Simulation summary

r²SCAN predicts that HoCoSi (holmium cobalt silicide) (#62) has a net moment of the non-4f electrons of 0.00 μB per formula unit. r2SCAN+U gives LTT Nd₂NiO₄ a net moment of the non-4f electrons of 0.00 μB per formula unit. r2SCAN+U gives FeHoTeO$_6$ (#163) a net moment of the non-4f electrons of 0.00 μB per formula unit. r²SCAN predicts that the Dy-Ga compound DyGa (#63) has a net moment of the non-4f electrons of 0.24 μB per formula unit, a μ₀M (excl. 4f moments) of 0.059 T and a percent spin polarization at the Fermi level excluding 4f moments of 38. r²SCAN gives Nd$_2$ScSi$_2$ (neodymium scandium silicide) (#127) a net moment of the non-4f electrons of 0.45 μB per formula unit, a μ₀M (excl. 4f moments) of 0.044 T and a percent spin polarization at the Fermi level excluding 4f moments of 13. r²SCAN predicts that Er5Si4 (Pnma) has a net moment of the non-4f electrons of 1.07 μB per formula unit, a μ₀M (excl. 4f moments) of 0.062 T and a percent spin polarization at the Fermi level excluding 4f moments of 19. r²SCAN predicts that Er$_2$CoSi$_2$ (erbium cobalt silicide) (#12) has a net moment of the non-4f electrons of 0.38 μB per formula unit, a μ₀M (excl. 4f moments) of 0.049 T and a percent spin polarization at the Fermi level excluding 4f moments of 41. r2SCAN+U gives Sr2Pb2DyCu3O8 (P4/mmm) a net moment of the non-4f electrons of 0.00 μB per formula unit. r2SCAN+rVV10 predicts that Cs2TmNpSe4 (P2/m) has a net moment of the non-4f electrons of 4 μB per formula unit and a μ₀M (excl. 4f moments) of 0.18 T. r²SCAN predicts that the Dy-Mn compound DyMn$_{12}$ (#119) has a net moment of the non-4f electrons of 0.00 μB per formula unit. r2SCAN+U predicts that NdCrO$_3$ (neodymium chromium oxide) (#62) has a net moment of the non-4f electrons of 0.00 μB per formula unit. r2SCAN+rVV10 predicts that Tb7PtI12 (R-3) has a net moment of the non-4f electrons of 0.00 μB per formula unit.